We ran DD-PBE0 on HSE06 geometries on interstitial O next to interstitial O in cubic Y2O3 (Ia-3) (charge +1, spin 1/2, about C1 symmetry, nucleus: O with 1 O at 1.46 Å and 3 Y at 2.22 to 2.37 Å, part of the defect, 3.72 Å from the atom with the most spin) and found that its isotropic hyperfine interaction with the oxygen-17 nucleus is 0.17 MHz, its anisotropic ¹⁷O hyperfine coupling constant b (A∥ = a + 2b) is -0.24 MHz, its nuclear quadrupole coupling constant of ¹⁷O is -19.0 MHz and its local spin population from Voronoi analysis is 0.000 electrons.

When paired Co_W and O_Se substitutionals at adjacent sites in free-standing monolayer 2H-WSe$_2$ is calculated with dielectric-dependent range-separated hybrid r2SCAN (remark: such values missed their lab check), the donor level (+1/0) above E$_v$ is 0.43 eV, the donor level (+1/0) below E$_c$ is 2.15 eV, the absolute (+1/0) transition level (vacuum level = 0) is -5.34 eV, the acceptor level (0/-1) above E$_v$ is 1.49 eV, the acceptor level (0/-1) below E$_c$ is 1.09 eV and the absolute (0/-1) transition level (vacuum level = 0) is -4.28 eV.

When Li_i in amorphous Ru$_{50}$Ti$_{50}$ (largest-void insertion with ionic relaxation, mean of the per-site values) is calculated with DFT-r2SCAN (remark: a learned potential made the glass), the Li Bader charge in the transition state for the lowest-barrier migration hop is 0.80 e, the atoms-in-molecules (AIM) volume of Li at the saddle of the easiest diffusion jump is 3.0 Å3, the magnetic moment of Li at the easiest hop's saddle is 0 μB and the distance between Li and the closest neighboring atom at the saddle point of the lowest-barrier jump is 2.37 angstrom.

We ran r2SCAN+rVV10 on the reaction O-H* + Ta(NMe2)5 → O-Ta(NMe2)4* + HNMe2 (first ligand exchange) on hydroxylated β-Ga$_2$O$_3$(010) with 5.8 terminal and 5.8 bridging OH/nm² (A = 1.37 nm² per surface cell) (remark: not checked against measurements; other bonds change too) and found that its reaction energy ΔE, separated reactants → separated products is -0.86 eV, its reaction energy ΔE, separated reactants → adsorbed products (before desorption) is -1.39 eV and its ΔE$_{des}$ of the gaseous product is 0.53 eV.